First-principles data

Compound, Symmetry, Case, Method, Result
Hf3RhCo2, Cmmm, "(100) surface, 6.7 Å film", r2SCAN, mean distance to the closest neighbouring atom 2.635 Å; film thickness measured between the outermost atomic centers 4.654 Å; shortest interatomic distance 2.543 Å
CaMgS2, Cmcm, "(001) surface, 16.4 Å film", HSE06, mean distance to the closest neighbouring atom 2.537 Å; film thickness measured between the outermost atomic centers 13.95 Å; shortest interatomic distance 2.420 Å
Sn2HgBi2, P-1, "(100) surface, 4.4 Å film", PBEsol, mean distance to the closest neighbouring atom 2.923 Å; film thickness measured between the outermost atomic centers 3.786 Å; shortest interatomic distance 2.852 Å
Ba2AuP, -, "(110) film, about 8 Å thick (on the ordered crystal's own axes), with As for the outermost P", PBEsol, mean distance to the closest neighbouring atom 3.313 Å; separation between a replacement atom and the closest atom in the rest of the thin film 3.332 Å
MoW₂Nb₂Ta (010) surface, No. 38, 9.0 Å film, r2SCAN, mean distance to the closest neighbouring atom 2.725 Å; film thickness measured between the outermost atomic centers 6.934 Å; shortest interatomic distance 2.672 Å
Ta2NbW3Mo6, Immm, "(001) surface, 6.7 Å film", r2SCAN, mean distance to the closest neighbouring atom 2.698 Å; film thickness measured between the outermost atomic centers 4.469 Å; shortest interatomic distance 2.662 Å
Al₅Ni₃Pt₂ (110) surface, No. 123, 4.2 Å film, r2SCAN, mean distance to the closest neighbouring atom 2.466 Å; film thickness measured between the outermost atomic centers 2.158 Å; shortest interatomic distance 2.426 Å
WYO₄ (010) surface, No. 65, 6.9 Å film, r2SCAN, mean distance to the closest neighbouring atom 2.003 Å; film thickness measured between the outermost atomic centers 6.072 Å; shortest interatomic distance 1.939 Å
Sn₃Rh₂RuMg₃ (101̄0) surface, No. 189, 6.5 Å film, r2SCAN, mean distance to the closest neighbouring atom 2.662 Å; film thickness measured between the outermost atomic centers 5.061 Å; shortest interatomic distance 2.604 Å
GaInAg₂Sr (010) surface, No. 44, 8.9 Å film, r2SCAN, mean distance to the closest neighbouring atom 2.767 Å; film thickness measured between the outermost atomic centers 7.383 Å; shortest interatomic distance 2.558 Å
Sc6MnAs2, P-62m, "(10-10) surface, 6.2 Å film", r2SCAN, mean distance to the closest neighbouring atom 2.680 Å; film thickness measured between the outermost atomic centers 4.674 Å; shortest interatomic distance 2.580 Å
Co₂N (100) surface, No. 58, 6.3 Å film, PBEsol, mean distance to the closest neighbouring atom 1.832 Å; film thickness measured between the outermost atomic centers 5.179 Å; shortest interatomic distance 1.775 Å
Sc₂As (001) surface, No. 129, 22.3 Å film, r2SCAN, mean distance to the closest neighbouring atom 2.796 Å; film thickness measured between the outermost atomic centers 19.95 Å; shortest interatomic distance 2.751 Å
PtTe₅ (100) surface, No. 65, 6.2 Å film, r2SCAN, mean distance to the closest neighbouring atom 2.840 Å; film thickness measured between the outermost atomic centers 3.746 Å; shortest interatomic distance 2.545 Å
SnZnTe2, P63mc, "sheet, 3 layers", r2SCAN+D3(BJ), mean distance to the closest neighbouring atom 2.703 Å; out-of-plane distance between the outermost atoms 22.04 Å; mean layer spacing 8.492 Å
HfBaSe₃ (001) surface, No. 63, 10.4 Å film, HSE06, mean distance to the closest neighbouring atom 2.705 Å; film thickness measured between the outermost atomic centers 8.718 Å; shortest interatomic distance 2.514 Å
RhFeTi₄ (110) surface, No. 123, 4.2 Å film, r2SCAN, mean distance to the closest neighbouring atom 2.404 Å; film thickness measured between the outermost atomic centers 2.000 Å; shortest interatomic distance 2.302 Å
AlCuRhHf (110) surface, No. 216, 4.4 Å film, r2SCAN, mean distance to the closest neighbouring atom 2.530 Å; film thickness measured between the outermost atomic centers 2.409 Å; shortest interatomic distance 2.509 Å
ZrS₂, No. 166, "free-standing 2D crystal, 3 layers", HSE06+D3, mean distance to the closest neighbouring atom 2.557 Å; out-of-plane distance between the outermost atoms 15.10 Å; mean layer spacing 6.111 Å
Ga₂BP₃ (112̄0) surface, No. 156, 7.3 Å film, HSE06, mean distance to the closest neighbouring atom 2.132 Å; film thickness measured between the outermost atomic centers 6.313 Å; shortest interatomic distance 1.921 Å
NiV2Se4, C2/m, "(010) surface, 8.3 Å film", r2SCAN, mean distance to the closest neighbouring atom 2.365 Å; film thickness measured between the outermost atomic centers 7.457 Å; shortest interatomic distance 2.281 Å
MnScSi (100) surface, No. 129, 7.5 Å film, PBEsol, mean distance to the closest neighbouring atom 2.478 Å; film thickness measured between the outermost atomic centers 5.525 Å; shortest interatomic distance 2.364 Å
Cu₈AuNi₂ (001) surface, No. 12, 11.0 Å film, r2SCAN, mean distance to the closest neighbouring atom 2.454 Å; film thickness measured between the outermost atomic centers 10.47 Å; shortest interatomic distance 2.416 Å
Mn₄V₅Ti (110) surface, No. 123, 8.1 Å film, r2SCAN, mean distance to the closest neighbouring atom 2.392 Å; film thickness measured between the outermost atomic centers 6.154 Å; shortest interatomic distance 2.328 Å